DFT results

According to TASK, an O vacancy near the interface of amorphous HfO<sub>2</sub> on one-layer WS<sub>2</sub> (4.3 Å into the amorphous HfO2 from interface 2, at a site bonded to 4 Hf) (remark: one site in one model; shallow levels aren't counted; includes a wider rearrangement of the stack; a lower structure may be missing) has a thermodynamically stable charge state over the entire 1L-WS<sub>2</sub> band gap of 2 e.